Calculated properties

crystal, system, functional, mean Fermi velocity vF [×10⁵ m/s]
ZrAl3-type Pd₃Tl, r2SCAN-optimized geometry, r2SCAN + spin-orbit coupling, 4.88